Computed values

DFT (PBEsol) predicts that Li2O [I41/amd] has a formation energy from the elements of -1.57 eV/atom. Measurements on Li2O (fluorite type, Fm-3m) find a formation enthalpy of -142.4 kcal/mol (298 K).
r2SCAN+D3(BJ) gives TaW2S2Se4 [P3m1] a formation energy from the elements of -0.82 eV/atom.
mBEEF predicts that Ni3Au [P63/mmc] (remark: doubtful: the run may have ended in a false, metastable or unconverged electronic or spin state) has a formation energy from the elements of 0.05 eV/atom.
hybrid DFT (HSE06) predicts that Ba2Cu2STeF2 [P4mm] has a formation energy from the elements of -2.18 eV/atom.
DFT (PBEsol) predicts that Hf5CrN6 [C2/m] (remark: not the ground state; doubtful) has a formation energy from the elements of -1.61 eV/atom.
DFT (r2SCAN) gives Ru2CuNiAl4 [P4mm] a formation energy from the elements of -0.62 eV/atom.
BLYP predicts that MgCd3S2Se2 [R3m] (remark: doubtful: it includes the strain energy of another functional's geometry) has a formation energy from the elements of -0.86 eV/atom.
hybrid DFT (HSE06) predicts that CaIrAu [Imma] has a formation energy from the elements of -0.44 eV/atom.
HSE06+D3(BJ) gives Pd3TiTeSe7 [Cm] (remark: doubtful: it includes the strain energy of another functional's geometry) a formation energy from the elements of -0.50 eV/atom.
PET-OMat-S (machine-learned potential) gives 2H-NbTe2 [P63/mmc] (remark: doubtful: it includes the strain energy of another functional's geometry) a formation energy from the elements of -0.44 eV/atom.
PET-OMat-S (machine-learned potential) gives UAg2Si2 [I4/mmm] a formation energy from the elements of -0.10 eV/atom.
RPA@r2SCAN predicts that vanadium(II) oxide [R-3m] (starting from the R-3m structure) has a formation energy from the elements of -1.81 eV/atom. As measured, VO (face-centred cubic, Fm-3m) has a formation enthalpy of -431.8 kJ/mol (298 K).
PET-OMat-S (machine-learned potential) predicts that ZrScTi2Ni8Ga4 [I4/mmm] has a formation energy from the elements of -0.54 eV/atom.
MACE-MPA-0 (machine-learned potential) predicts that GeZr3O8 [P-4m2] has a formation energy from the elements of -2.93 eV/atom.
DFT (PBEsol) gives V5CuCo4 [P4/mmm] a formation energy from the elements of -0.11 eV/atom.
DFT (r2SCAN) gives NbMoC2 [P-6] a formation energy from the elements of -0.22 eV/atom.
DFT (r2SCAN) predicts that CuVAl [I4mm] has a formation energy from the elements of -0.17 eV/atom.
DFT-LDA predicts that W3VTe8 [P-6m2] (remark: doubtful: it includes the strain energy of another functional's geometry) has a formation energy from the elements of -0.13 eV/atom.
DFT (PBEsol) predicts that CrPd2Au6 [C2/m] has a formation energy from the elements of -0.04 eV/atom.
PET-OMat-S (machine-learned potential) predicts that Ni3Au2AgIn2 [Amm2] has a formation energy from the elements of 0.00 eV/atom.
PET-OMat-S (machine-learned potential) predicts that Sn3NbN [Pm-3m] has a formation energy from the elements of 0.64 eV/atom.
N12 predicts that Sn7Ge5C2 [Cm] (remark: doubtful: it includes the strain energy of another functional's geometry) has a formation energy from the elements of 0.40 eV/atom.
WC predicts that SrLa2Ag3Au3 [P-62m] (remark: doubtful: it includes the strain energy of another functional's geometry) has a formation energy from the elements of -0.49 eV/atom.
GAM predicts that KTlAu2I4 [I222] (remark: doubtful: it includes the strain energy of another functional's geometry) has a formation energy from the elements of -0.73 eV/atom.